DFT (PBE) gives a neutral Au monovacancy (VAu) in AuCu$_{2}$Sn in Amm2, No. 38 (32-atom cell) a D(E) averaged from about 0.4 eV below to about 0.4 eV above E$_{F}$ of 0.318 states/eV per atom.